r2SCAN+rVV10 predicts that AcPd3Au2 in P6/mmm (no spin) has a V/N of 19.8 Å^3/atom.